Within DFT (r2SCAN), L12 hafnium trialuminide (space group Pm$\bar{3}$m, cubic) is found to have a root-mean-square Fermi velocity of 9.48 10⁵ m/s, a plasma frequency along a of 7.38 eV, a plasma frequency along b of 7.38 eV and a plasma frequency along c of 7.38 eV.
tetragonal PdPtSi (space group I$\bar{4}$m2, tetragonal) was studied in DFT (r2SCAN), where its energy of formation equals -0.72 eV per atom.
Within r2SCAN+rVV10, a (11$\bar{2}$0) slab of hexagonal Cs$_2$PtSn$_3$ (space group P$\bar{6}$2m, hexagonal) (remark: perhaps lowered by a distortion) is found to have a surface energy of 0.35 J/m².
Within r2SCAN+rVV10, NaBiTiO4 (space group P21/c) is found to have a holes' least distance to the next band, among the states near their edge of 0.00 eV, a hole mass in the lightest direction of 0.94 mₑ, a distance from the holes' edge to the other spin's of 0.00 eV and a holes' distance to the next band at their edge of 0.00 eV.
Within DFT (r2SCAN), monoclinic CaN$_7$ (space group C2/m, monoclinic) (remark: with most of the surface rearranged) is found to have a mean surface energy of the equilibrium shape of 0.15 J/m², a share of the equilibrium shape on its main form of face of 42 %, a flatness of the equilibrium shape of 1.56, an elongation of the equilibrium shape of 1.21 and a formation energy of a 5 nm particle of -0.151 eV per atom.
Within DFT (r2SCAN), Na2HfO3 (space group C2/m) is found to have a binding energy of a hydrogen-like donor of 65.2 meV, an orbital radius of a hydrogen-like donor of 9.3 Å and a static permittivity that screens a point charge of 11.9.
monoclinic Rb$_4$Nb$_9$O$_{16}$ (space group C2/m, monoclinic) was studied in DFT (r2SCAN), where its volume equals 14.1 Å³ per atom.
Within DFT (r2SCAN), Co10Te3 (space group P63/mmc) is found to have a net moment of 1.53 μB per atom.
The (001) surface of Fe6CoGe (space group P4/mmm) (slab: large) was studied in RPBE, where its adsorption energy of H by RPBE equals -0.28 eV, its adsorption energy of N by RPBE equals -1.08 eV and its adsorption energy of H less that of N by RPBE equals 0.80 eV.
Within DFT (r2SCAN), the (01-18) surface of Lu(NH2)3 (space group R-3c) is found to have a semilocal ionisation energy of 5.39 eV and a semilocal electron affinity of 1.62 eV.
Within r2SCAN+rVV10, Ra3Ge2Si2Se (space group I4cm) is found to have an energy of formation of -0.93 eV per atom.
Within DFT (r2SCAN), Mn8Ge (space group Cmcm) is found to have a largest atomic moment of 3.79 μB, a magnetisation of 0.00 T and a size of the spin polarisation at Fermi level of 0.00 %.
Within DFT (r2SCAN), ZnSi7P2 (space group I-4m2) is found to have a shear modulus of 64 GPa and a Young's modulus of 156 GPa.
Within DFT (r2SCAN), hexagonal Ta$_8$N$_9$ (space group P6$_3$/mcm, hexagonal) is found to have a density of 14.10 g/cm³, an energy above competing phases of 8 meV/atom, a cohesive energy of 7.61 eV/atom and a states at Fermi level of 0.20 per eV per atom.
tetragonal Ba$_8$SiO$_6$ (space group I4/mmm, tetragonal) was studied in DFT (r2SCAN), where its energy of formation equals -2.27 eV per atom.
Within DFT (r2SCAN), cubic Zr$_3$Ga (space group Pm$\bar{3}$n, cubic) (remark: the magnetic order is undecided) is found to have a net moment of 0.07 μB per atom.
Within DFT (r2SCAN), KVTeO6 (space group P-31c) is found to have a density of 3.88 g/cm³, an energy above competing phases of 53 meV/atom and a cohesive energy of 4.57 eV/atom.
hexagonal Tl$_2$OsO$_5$ (space group P6$_3$/m, hexagonal) was studied in hybrid DFT (HSE06), where its theoretical least direct gap equals 1.55 eV.
monoclinic Ca$_2$AlV$_2$O$_9$ (space group P2$_1$/m, monoclinic) was studied in r2SCAN+U, where its energy of formation equals -2.82 eV per atom.
Within HSE06+D3, triclinic Mg$_7$Ga$_8$SnSe$_{12}$S$_8$ (space group P$\bar{1}$, triclinic) is found to have a theoretical band gap with spin-orbit coupling of 0.75 eV, a density of 4.38 g/cm³ and an energy above competing phases of 34 meV/atom.
hexagonal LaMgPd (space group P$\bar{6}$2m, hexagonal) was studied in r2SCAN+rVV10, where its volume equals 23.7 Å³ per atom.
trigonal PbSn$_3$O$_8$ (space group P$\bar{3}$m1, trigonal) was studied in r2SCAN+rVV10, where its theoretical band gap equals 1.77 eV.
Within DFT (r2SCAN), a (001) slab of tetragonal Ra$_2$SrTi$_2$O$_7$ (space group I4/mmm, tetragonal) is found to have a semilocal ionisation energy of 2.98 eV and a semilocal electron affinity of 0.65 eV.
trigonal Zr$_8$Si$_2$C$_7$ (space group P$\bar{3}$m1, trigonal) was studied in DFT (r2SCAN), where its density equals 6.14 g/cm³, its cohesive energy equals 7.27 eV/atom and its states at Fermi level equals 0.231 per eV per atom.